Crystal; Case; Method; Remark; Effective coordination number (ECN) of La; Mean La bond length [Å]; Effective coordination number (ECN) of Hf; Mean Hf bond length [Å]; Effective coordination number (ECN) of V; Mean V bond length [Å]
La/V co-doped tetragonal HfO₂ (P42/nmc) with 9.38% La and 9.38% V on the cation sites; fully relaxed Hf₂₆La₃V₃O₆₄ supercell, one special quasi-random structure; r2SCAN+rVV10; the tetragonal cell is distorted, and is tetragonal only on average; 7.7; 2.425; 6.4; 2.127; 4.0; 1.752